{"compound": "amorphous oxide of Ga and Zn in the atomic ratio 1:2", "system": "O atom (bonded to 1 Ga and 3 Zn; 3.64 Å from the defect) at interstitial H (charge -1; as a hydroxyl; nearest metals Zn at 2.4 Å, Zn at 2.5 Å, Ga at 2.6 Å, Zn at 2.7 Å and Ga at 3.2 Å)", "method": "HSE06 on r2SCAN geometries", "remark": "such values missed their lab check; a learned potential made the glass; the structure isn't a minimum in HSE06; metals trap two of the electrons, and in HSE06 such forms are almost never as stable as charge +1; includes a lasting rearrangement of the glass", "quadrupole coupling C_Q of ¹⁷O [MHz]": 3.12}
{"compound": "decomposition of surface-bound RuH(PF3)4 to surface-bound Ru(PF3)4 and hydrogen adatom on Ru(0001)", "method": "harmonic transition-state theory on rev-vdW-DF2", "remark": "this method missed its lab check on barriers; a bond is so stretched that an adsorbate may be little more than its pieces", "log10 of the forward rate constant in s⁻¹ (200 °C)": 12.5, "log10 of the forward rate constant in s⁻¹ (300 °C)": 12.7, "log10 of the forward rate constant in s⁻¹ (400 °C)": 12.8}
{"compound": "freestanding monolayer h-BN with Mo substituted at the N site", "method": "rev-vdW-DF2", "remark": "depends on the cell's size; not checked against measurements", "formation energy when neutral (from bcc Mo and N2 gas) [eV]": 10.28}
{"compound": "Pb on Sn's site in free-standing monolayer 1T-SnSe2", "method": "dielectric-dependent range-separated hybrid r2SCAN", "remark": "a charge is only barely stable; such values missed their lab check", "transition level above valence band (-1/-2) [eV]": 2.28, "transition level below conduction band (-1/-2) [eV]": 0.08, "transition level relative to the vacuum level (-1/-2) [eV]": -4.77}
{"compound": "diamond cubic Si", "system": "vanadium interstitial neighboring a substitutional gold atom, charge +2, spin 1, about C2v symmetry, nucleus: V with 9 Si at 2.45 to 2.77 Å and 1 Au at 2.75 Å, part of the defect and with the most spin", "method": "hybrid DFT (HSE06)", "net spin on the atom (in its Voronoi cell) [electrons]": 2.235, "net s spin on the atom (in its PAW sphere) [electrons]": 0.019, "net p spin on the atom (in its PAW sphere) [electrons]": 0.021, "net d spin on the atom (in its PAW sphere) [electrons]": 2.043}
{"compound": "freestanding anatase (I41/amd) TiO2 (101) slab with 6 cation layers", "system": "2×1 cell, bare, doped with 1 Zr for Ti per 39 Å² cell, dopants in the second cation layer", "method": "r2SCAN+rVV10", "remark": "this method missed its lab check", "segregation energy from the film's middle (negative if favorable) [eV per Zr]": -0.052}
{"compound": "fluorinated (10-10) facet of wurtzite-phase ZnO carrying 11.9 F per square nanometre", "system": "ligand transfer F* + CH3COCl → Cl* + CH3COF, which hands Cl to a top Zn atom (originally bonded to 4 F and 1 O), 1.34 nm² cell", "method": "rev-vdW-DF2//r2SCAN+rVV10", "remark": "r2SCAN+rVV10 missed its lab check on barriers; a higher saddle may lie on the way; other bonds change too; the barrier may be largely the molecule's release from another site; the surface is metastable, as it has a lower form", "activation barrier (from the adsorbed state) [eV]": 0.48}
{"compound": "amorphous oxide of Ga and Zn in the atomic ratio 5:1", "system": "O atom (bonded to 3 Ga; 3.62 Å from the defect) at interstitial H (charge +1; as a hydroxyl; nearest metals Ga at 2.3 Å, Zn at 2.4 Å, Zn at 2.8 Å, Ga at 3.0 Å and Ga at 3.3 Å)", "method": "HSE06 on r2SCAN geometries", "remark": "such values missed their lab check; a learned potential made the glass", "quadrupole coupling C_Q of ¹⁷O [MHz]": 6.78}
{"compound": "amorphous InGaZnO4 (cooled at 3 K/ps)", "system": "Ga atom (bonded to 4 O; 3.89 Å from the defect) at an O vacancy holding one H (charge -1; as H on metal; the missing O was bonded to 2 In and 1 Zn; nearest metals In at 1.8 Å, In at 1.9 Å, Zn at 2.2 Å, Ga at 3.3 Å and Zn at 3.5 Å)", "method": "DFT (r2SCAN)", "remark": "not checked against measurements; a learned potential made the glass; it may ionize in a larger cell; metals trap two of the electrons, and in HSE06 such forms are almost never as stable as charge +1; without the cell's charged background, about 0.2 eV higher per unit of positive charge; with the core hole its sign may differ", "initial-state Ga 1s binding-energy shift (relative to its element's mean in the defect-free film) [eV]": -0.52, "initial-state Ga 1s binding-energy shift (relative to the same atom without the defect) [eV]": 0.04}
{"compound": "amorphous oxide of In and Zn in the atomic ratio 1:2", "system": "Zn atom (bonded to 4 O; 3.17 Å from the defect) at an O vacancy with one H 2.9 Å away (charge -1; as H on metal; the missing O was bonded to 4 Zn; the metals nearest to the vacant site are Zn at 1.5 Å, Zn at 1.6 Å, Zn at 1.8 Å, Zn at 2.3 Å and Zn at 3.2 Å)", "method": "DFT (r2SCAN)", "remark": "such values missed their lab check; a learned potential made the glass; it may ionize in a larger cell; metals trap two of the electrons, and in HSE06 such forms are almost never as stable as charge +1", "quadrupole coupling C_Q of ⁶⁷Zn [MHz]": 15.5, "field-gradient asymmetry η": 0.61}
{"compound": "a parallel bilayer of H-WTe2 on HfS2 in AbC AbA stacking", "system": "sites lettered from the bottom, anions in capitals, strained to a common lattice", "method": "DFT (LDA)", "remark": "not checked against measurements; rough, as the gap is nearly or fully closed", "interlayer spacing between the facing atomic planes [Å]": 3.003, "electrostatic potential step (vacuum above minus below) [mV]": 532.1, "interlayer shear mode of rigid layers [cm-1]": 17.5, "interlayer breathing mode of rigid layers [cm-1]": 30.0}
{"compound": "clean Ni(111)", "system": "ordered monolayer of the amine C18H39N (R-NH2 → RNH2*, R = octadecyl)", "method": "optB88-vdW on rev-vdW-DF2 geometries", "remark": "this kind of calculation missed its lab check", "packing density with the lowest energy per molecule (out of 3.85, 4.81 and 5.5) [molecules/nm²]": 4.81}
{"compound": "Ni at the Σ3 (111)[1-10] symmetric tilt grain boundary in fcc Rh", "system": "one solute atom per 0.75 nm²", "method": "DFT (r2SCAN)", "remark": "only its sign was checked against measurements; the host has moments that may be an artifact", "Rice-Wang change in the work of separation per solute atom (negative if embrittling) (solute at its most stable site on either fracture surface) [eV]": -0.18, "change in the work of separation per area (solute at its most stable site on either fracture surface) [J/m²]": -0.04}
{"compound": "[WCl2(OH)4]²⁻(aq)", "system": "octahedral, triplet", "method": "B3LYP-D4/C-PCM with no outer waters", "bond length from W to Cl [Å]": 2.479, "bond length from W to hydroxide [Å]": 2.029}
{"compound": "amorphous oxide of In and Ga in the atomic ratio 1:2", "system": "O atom (bonded to 3 Ga; 2.78 Å from the defect) at an O vacancy (charge +2; the missing O was bonded to 3 Ga; nearest metals Ga at 2.0 Å, Ga at 2.1 Å, Ga at 2.2 Å, In at 3.2 Å and Ga at 3.7 Å)", "method": "DFT (r2SCAN)", "remark": "such values missed their lab check; a learned potential made the glass; includes a lasting rearrangement of the glass", "quadrupole coupling C_Q of ¹⁷O [MHz]": 6.76, "field-gradient asymmetry η": 0.05}
{"compound": "diamond-cubic Ge", "space_group": "Fd-3m", "system": "nitrogen-vacancy complex (V_Ge–N_Ge), at the measured lattice, charge -1, atom: Ge with 1 N at 1.95 Å and 3 Ge at 2.47 to 2.53 Å, 2.0 Å from the defect", "method": "PBEsol ΔSCF on r2SCAN geometries", "remark": "such values missed their lab check; the ground state's spin is unsure; one k-point can split like atoms by about 0.3 eV; less sure, as charge may have moved towards the hole", "core-level Ge 2p binding-energy shift (relative to the perfect crystal) [eV]": 0.23}
{"compound": "WSe2", "system": "knocked-on tungsten atom, 2H polytype, bonded to 6 Se, 150-atom cell at 0 K, at r2SCAN+rVV10's lattice, kicked along [-0.32 1 -0.68 -0.47], 16° from pointing at a bonded neighbour, on a line that passes 0.7 Å from the Se atom 2.4 Å ahead, one trajectory after a recoil of 29.7 eV", "method": "r2SCAN molecular dynamics", "time of the highest potential energy [fs]": 187.3, "distance of the struck atom from its site (at the highest potential energy) [Å]": 3.96, "closest Se-Se approach in the cell [Å]": 1.84, "closest Se-W approach in the cell [Å]": 1.81, "closest W-W approach in the cell [Å]": 2.32}
{"compound": "Ti(CH3O)2F2···CH3OH precursor complex on the gas-phase protolysis pathway to Ti(CH3O)3F + HF", "system": "singlet", "method": "r2SCAN-D4//ωB97X-D3(BJ)", "remark": "not checked against measurements", "enthalpy at 298 K relative to the separated reactants [kJ/mol]": -49.1}
{"compound": "monoclinic ZrO2", "space_group": "P21/c", "system": "lead-for-zirconium substitution, charge +1, spin 1/2, about C1 symmetry, nucleus: O with 3 Zr at 2.12 to 2.17 Å and 1 O at 2.31 Å, 2.31 Å from the atom with the most spin", "method": "PBEsol on HSE06 geometries", "isotropic ¹⁷O hyperfine coupling a [MHz]": -33.1, "axial ¹⁷O hyperfine coupling b (A∥ = a + 2b) [MHz]": -54.0, "quadrupole coupling eQVzz/h of ¹⁷O [MHz]": -5.46, "net spin on the atom (in its Voronoi cell) [electrons]": 0.353}
{"compound": "the gas-phase protolysis Ti(NH2)2Br2 + NH3 → Ti(NH2)3Br + HBr", "method": "CCSD(T)//ωB97X-D3(BJ)", "remark": "the same calculation in ωB97M-V missed its lab check on transition metals' reaction enthalpies", "reaction enthalpy at 298 K [kJ/mol]": 78.6}
{"compound": "aqueous [Zr(C6H5O3)(OH)(H2O)4]²⁺", "system": "pentagonal bipyramidal, singlet, ligand bound by 1 carbonyl O and 1 phenolic O; ligand, in any protonation state: maltolate", "method": "B3LYP-D4/C-PCM with 12 explicit outer waters", "mean bond length from Zr to the ligand's phenolic O [Å]": 2.169, "mean bond length from Zr to the ligand's carbonyl O [Å]": 2.235, "mean bond length from Zr to hydroxide [Å]": 1.934, "mean bond length from Zr to water [Å]": 2.249, "number of hydrogen bonds donated to the outer waters": 9, "number of hydrogen bonds accepted from the outer waters": 3}
{"compound": "HfO2 (amorphous) on MoS2 (monolayer)", "system": "Hf atom (bonded to 6 O at 1.96 to 2.30 Å; 1.9 Å from the defect's centre; 2.2 Å into the amorphous HfO2 from the interface) at an O vacancy (charge +2; 1.1 Å into the amorphous HfO2 from the interface) in a stack", "method": "PBEsol ΔSCF on HSE06+D3(BJ) geometries", "remark": "atoms' shifts narrowly missed their lab check; one small model of the interface; the defect has rebonded away from its first site; the frozen core made Hf's shifts 21% too large in test molecules", "core-level Hf 4f binding-energy shift (relative to the same atom without the defect) [eV]": 0.86, "initial-state part of the Hf 4f shift (relative to the same atom without the defect) [eV]": 0.87, "final-state (screening) part of the Hf 4f shift (relative to the same atom without the defect) [eV]": -0.01}
{"compound": "a-InGaZnO (In:Ga:Zn = 4:1:1)", "system": "O atom (neighbours In at 2.12 Å (which has 6 O), In at 2.14 Å (5 O), In at 2.17 Å (6 O), In at 2.29 Å (6 O)), defect-free, quenched sample 5", "method": "DFT (r2SCAN)", "remark": "not checked against measurements; a learned potential made the glass", "initial-state O 1s binding-energy shift (relative to its element's mean in the defect-free film) [eV]": 0.16}
{"compound": "cubic CoSi2", "space_group": "Fm-3m", "system": "O bound to the Co vacancy, O next to 2 Si", "method": "DFT (r2SCAN)", "vibrational energy ħω of O in the fixed host (lowest of three modes) [meV]": 26, "vibrational energy ħω of O in the fixed host (middle of three modes) [meV]": 55, "vibrational energy ħω of O in the fixed host (highest of three modes) [meV]": 69}
{"compound": "thermal ALD recipe for NiAl on aluminum-terminated NiAl(100) with NiCl2·TMEDA dosed before AlH(CH3)2", "system": "doses: 10 Pa for 2 s then 100 Pa for 10 s, with 5 s purges, tmeda: tetramethylethylenediamine", "method": "a mean-field microkinetic model on RPBE//rev-vdW-DF2 (worse than guessing on published processes)", "remark": "this model missed its lab check; growth from the precursor alone may be false; the precursor already loosens a ligand as it lands; the model has no sink for the precursor's carbon, so any that stays limits growth; the precursor may be bound too weakly, as this method favours another spin; saturation is unsure, as dense layers rebuild the surface; self-limited growth, off the film's composition; the amount may depend on the film's assumed reach", "net Al growth per cycle (100 °C) [atoms/nm²]": 31, "net Ni growth per cycle (100 °C) [atoms/nm²]": 14}
{"compound": "a-InGaZnO (In:Ga:Zn = 3:1:2)", "system": "O atom (bonded to 1 In, 1 Ga and 1 Zn; 3.25 Å from the defect) at an O vacancy (charge 0; the missing O was bonded to 3 In and 1 Ga; nearest metals In at 1.9 Å, In at 2.1 Å, In at 2.3 Å, Ga at 2.9 Å and Zn at 3.3 Å)", "method": "DFT (r2SCAN)", "remark": "not checked against measurements; a learned potential made the glass; with the core hole its sign may differ", "initial-state O 1s binding-energy shift (relative to its element's mean in the defect-free film) [eV]": -0.41, "initial-state O 1s binding-energy shift (relative to the same atom without the defect) [eV]": 0.08}
{"compound": "amorphous Si2N2O with 1.7 NH2, 3.4 OH and 3.4 NH per nm²", "system": "etch step (*NH)2(*O)Si(OH) + H2O(g) → (*NH)(*O)Si(OH)2 + *NH2 (H2O breaking the Si-N back bond, with a neighbouring group of the surface as the proton's relay), at the Si that starts bonded to O at 1.62, O at 1.66, N at 1.70 and N at 1.73 Å, whose 1.73 Å bond breaks, 1.18 nm² cell", "method": "HSE06-D3(BJ)//r2SCAN+rVV10", "remark": "one patch of a glass that a learned potential made; one site of one small amorphous model; the surface is metastable, as it has a lower form", "calculated gap of the thin slab with its surface states (before the step) [eV]": 5.19, "highest occupied level of the slab (before the step, relative to vacuum) [eV]": -6.25, "lowest unoccupied level of the slab (before the step, relative to vacuum) [eV]": -1.06}
{"compound": "the reaction dmbd* → CH3C(CH)C(CH2)CH3* + H* on Al/Ru-terminated RuAl(110)", "system": "dmbd: 2,3-dimethylbutadiene", "method": "rev-vdW-DF2", "C-H distance in the transition state (breaking bond) [Å]": 1.59, "magnitude of the transition state's imaginary frequency (rigid slab) [cm-1]": 827, "net Bader charge on the adsorbate in the transition state [e]": -0.81, "zero-point correction to the forward barrier [eV]": -0.19}
{"compound": "orthorhombic ZnMgO2", "space_group": "Pmc21", "system": "lanthanum-for-zinc substitution, an ordered alloy", "method": "hybrid DFT (HSE06)", "distance from the La atom to its nearest neighbour, O (charge +1) [Å]": 2.24, "displacement of the La atom from the lattice site (charge +1) [Å]": 0.06}
{"compound": "gaseous SiHClBrI", "system": "name: bromochloroiodosilane", "method": "binary-encounter-Bethe (BEB) theory on G0W0 levels//ωB97X-D3(BJ)", "remark": "not checked against measurements", "total electron-impact ionization cross section at 100 eV [Å²]": 14.9, "total electron-impact ionization cross section at 200 eV [Å²]": 11.0, "total electron-impact ionization cross section at 500 eV [Å²]": 6.12, "total electron-impact ionization cross section at 1000 eV [Å²]": 3.62}
{"compound": "cubic W", "space_group": "Pm-3n", "system": "iridium interstitial", "method": "optB86b-vdW on r2SCAN geometries", "remark": "not checked against measurements", "solution energy (against bulk Ir) [eV]": 6.67}
{"compound": "chlorinated α-Al2O3(0001) carrying 5.1 terminal Cl and 5.1 μ-OH groups per nm²", "system": "reaction O-H* + Si2Cl6 → O-Si(SiCl3)Cl2* + HCl (first ligand exchange; SiCl3 = trichlorosilyl), 1.37 nm² cell", "method": "transition-state theory on r2SCAN+rVV10", "remark": "this method missed its lab check on barriers", "log10 of the rate of crossing the barrier in s⁻¹ (from the gas at 1 Torr, per free site, 100 °C)": -37.4, "log10 of the rate of crossing the barrier in s⁻¹ (from the gas at 1 Torr, per free site, 200 °C)": -29.6, "log10 of the rate of crossing the barrier in s⁻¹ (from the gas at 1 Torr, per free site, 300 °C)": -24.5, "log10 of the rate of crossing the barrier in s⁻¹ (from the gas at 1 Torr, per free site, 400 °C)": -20.9, "log10 of the rate constant of crossing the barrier in s⁻¹ (from the adsorbed state, 100 °C)": -28.4, "log10 of the rate constant of crossing the barrier in s⁻¹ (from the adsorbed state, 200 °C)": -20.0}